{"formula": "H at an interstitial site near the interface between the WS2 monolayer and its amorphous HfO2 overlayer", "case": "0.4 Å into the monolayer WS2 from interface 2, bonded to 1 O at charge +1, bonded to 1 Hf at charge -1", "xc": "TASK", "remark": "one site in one model; one charge is only metastable; the same calculation in HSE06 missed its lab check", "transition level above valence band of monolayer WS2 (+1/0) [eV]": 4.05, "transition level above valence band of monolayer WS2 (+1/-1) [eV]": 2.60}